Computed values

monoclinic ErSm2Rb3Te6 (space group C2/m, monoclinic) by r²SCAN+rVV10 => me* along a 0.42 m_0, electron effective mass along b 0.42 m_0, me* (⊥ ab) 0.72 m_0
Ba4Mg3 (space group R-3m) by r²SCAN => enthalpy of formation 0.01 eV atom⁻¹
FeGe2F6 (space group C2/c) by r²SCAN+U+rVV10 => F 2p orbital occupancy per atom 5.6, barycentre of the filled part of the F 2p band referenced to the valence band edge Ev -5.50 eV
pseudo-orthorhombic Al2CaSi2O8 by r²SCAN => elastic modulus c46 3.8 GPa